DFT results

PtCuSb (F-43m) by AM05 (remark: doubtful: it includes the strain energy of another functional's geometry) → E_f -0.06 eV atom⁻¹
Mg2SiO4 (Fd-3m) by revTPSS → E_f -2.83 eV atom⁻¹; vs expt.: formation enthalpy = -2127 kJ/mol (ringwoodite, 298 K)
Tl2MgSiTe4 (I-42m) by r2SCAN → E_f -0.49 eV atom⁻¹
V2CAs2 (R-3m) by r2SCAN+rVV10 (remark: doubtful: it includes the strain energy of another functional's geometry) → E_f -0.43 eV atom⁻¹